At the DFT (r2SCAN) level, B on As's site in zinc-blende AlAs in F-43m (charge -2) shows a B off-site displacement Δr of 0.00 angstrom.
According to DFT (r2SCAN), B on Si's site in beta-Si3N4 in P63/m (charge -1) has a B off-site displacement Δr of 0.02 angstrom.
According to DFT (r2SCAN), the B_P defect in zinc-blende AlP in F4̄3m (net charge -2 e) has a B off-site displacement Δr of 0.00 angstrom.
According to DFT (r2SCAN), the B_Ga defect in gallium antimonide GaSb (electrically neutral) has a B off-site displacement Δr of 0.01 angstrom.
According to DFT (r2SCAN), the B_Mg defect in magnesium oxide MgO (q = +1, B displaced from the lattice site after relaxation) has a B off-site displacement Δr of 0.90 angstrom.
At the DFT (r2SCAN) level, the B_Ga defect in gallium arsenide GaAs (electrically neutral) shows a B off-site displacement Δr of 0.00 angstrom.
At the DFT (r2SCAN) level, the B_C defect in C in Fd3̄m (electrically neutral, paramagnetic with 1 unpaired e⁻) (remark: rough, as its electronic state depends on the k-points) shows a B off-site displacement Δr of 0.02 angstrom.
At the DFT (r2SCAN) level, the B_Ga defect in β-Ga₂O₃ in C2/m (boron relaxed away from the tetrahedral gallium site, charge-neutral) shows a B off-site displacement Δr of 0.57 angstrom.
At the DFT (r2SCAN) level, B on Si's site in diamond cubic Si in Fd-3m (charge -1) shows a B off-site displacement Δr of 0.00 angstrom.